Calculated properties

r2SCAN+rVV10 predicts that AgNaSbBr6 (P312) has a states at the Fermi level per eV per atom of its element (Ag 4d) of 0.82, a states at the Fermi level per eV per atom of its element (Sb 5s) of 0.77, a states at the Fermi level per eV per atom of its element (Sb 5p) of 0.012 and a states at the Fermi level per eV per atom of its element (Br 4p) of 0.60.
DFT-r2SCAN gives Cu5Ni5Sr2 (Pmmm) a states at the Fermi level per eV per atom of its element (Sr 4d) of 0.22, a states at the Fermi level per eV per atom of its element (Ni 3d) of 0.93 and a states at the Fermi level per eV per atom of its element (Cu 3d) of 0.13.
DFT-r2SCAN predicts that CaCoRu2B2 (Cmmm) has a states at the Fermi level per eV per atom of its element (Ca 3d) of 0.14, a states at the Fermi level per eV per atom of its element (Co 3d) of 0.86, a states at the Fermi level per eV per atom of its element (Ru 4d) of 0.73 and a states at the Fermi level per eV per atom of its element (B 2p) of 0.14.
DFT-r2SCAN predicts that Rh2Al5 (P63/mmc) has a states at the Fermi level per eV per atom of its element (Rh 4d) of 0.084 and a states at the Fermi level per eV per atom of its element (Al 3p) of 0.066.
DFT-r2SCAN gives Sc4CSe (C2/c) a states at the Fermi level per eV per atom of its element (Sc 3d) of 1.00, a states at the Fermi level per eV per atom of its element (C 2p) of 0.090 and a states at the Fermi level per eV per atom of its element (Se 4p) of 0.033.
DFT-r2SCAN predicts that IrRuRh2Se8 (P2/m) has a states at the Fermi level per eV per atom of its element (Rh 4d) of 0.87, a states at the Fermi level per eV per atom of its element (Ru 4d) of 0.70, a states at the Fermi level per eV per atom of its element (Ir 5d) of 0.64 and a states at the Fermi level per eV per atom of its element (Se 4p) of 0.52.
DFT-r2SCAN gives Pd14CuSb (Amm2) a states at the Fermi level per eV per atom of its element (Pd 4d) of 1.21, a states at the Fermi level per eV per atom of its element (Cu 3d) of 0.16, a states at the Fermi level per eV per atom of its element (Sb 5s) of 0.094 and a states at the Fermi level per eV per atom of its element (Sb 5p) of 0.24.
DFT-r2SCAN gives Sn3AuY3 (C2/m) a states at the Fermi level per eV per atom of its element (Y 4d) of 0.67, a states at the Fermi level per eV per atom of its element (Au 5d) of 0.083, a states at the Fermi level per eV per atom of its element (Sn 5s) of 0.015 and a states at the Fermi level per eV per atom of its element (Sn 5p) of 0.23.
DFT-r2SCAN gives Zr2Mn12P7 (P-6) a states at the Fermi level per eV per atom of its element (Zr 4d) of 0.41, a states at the Fermi level per eV per atom of its element (Mn 3d) of 0.47 and a states at the Fermi level per eV per atom of its element (P 3p) of 0.088.
DFT-r2SCAN gives Zr2BaS4 (Cmcm) a states at the Fermi level per eV per atom of its element (Ba 5d) of 0.053, a states at the Fermi level per eV per atom of its element (Zr 4d) of 0.86 and a states at the Fermi level per eV per atom of its element (S 3p) of 0.062.
DFT-r2SCAN gives SnCuNi (P4_2/mmc) a states at the Fermi level per eV per atom of its element (Ni 3d) of 0.50, a states at the Fermi level per eV per atom of its element (Cu 3d) of 0.098, a states at the Fermi level per eV per atom of its element (Sn 5s) of 0.049 and a states at the Fermi level per eV per atom of its element (Sn 5p) of 0.44.
DFT-r2SCAN predicts that Au2IrSc4 (R-3m) has a states at the Fermi level per eV per atom of its element (Sc 3d) of 0.88, a states at the Fermi level per eV per atom of its element (Ir 5d) of 0.37 and a states at the Fermi level per eV per atom of its element (Au 5d) of 0.15.
DFT-r2SCAN predicts that ZrRhZn (P-62m) has a states at the Fermi level per eV per atom of its element (Zr 4d) of 1.04, a states at the Fermi level per eV per atom of its element (Rh 4d) of 0.42 and a states at the Fermi level per eV per atom of its element (Zn 3d) of 0.013.
DFT-r2SCAN gives Ga2Zn4Sr (Cmmm) a states at the Fermi level per eV per atom of its element (Sr 4d) of 0.38, a states at the Fermi level per eV per atom of its element (Zn 3d) of 0.009, a states at the Fermi level per eV per atom of its element (Ga 4s) of 0.048 and a states at the Fermi level per eV per atom of its element (Ga 4p) of 0.38.
DFT-r2SCAN predicts that BaMg6Au4 (P-6m2) has a states at the Fermi level per eV per atom of its element (Ba 5d) of 1.19 and a states at the Fermi level per eV per atom of its element (Au 5d) of 0.050.
DFT-r2SCAN gives Ni6Ge2H (Fm-3m) a states at the Fermi level per eV per atom of its element (Ni 3d) of 0.42, a states at the Fermi level per eV per atom of its element (Ge 4s) of 0.005, a states at the Fermi level per eV per atom of its element (Ge 4p) of 0.31 and a states at the Fermi level per eV per atom of its element (H 1s) of 0.016.